First-principles data

compound & symmetry & case & theory & remark & result \\
\hline
EuPd$_{2}$Sb$_{2}$ & P4/nmm, No. 129 & (101) surface, top layer half a plane of Eu, then PdSb & r2SCAN & - & surface energy 0.76 J/m² \\
titanite-type CaAlTaO$_{5}$ & - & La at the Ca position (La$_{\mathrm{Ca}}$) & r2SCAN with HSE06 band edges & further charges may be stable & unpaired electrons (charge +1) 0.00; unpaired electrons (charge 0) 1 \\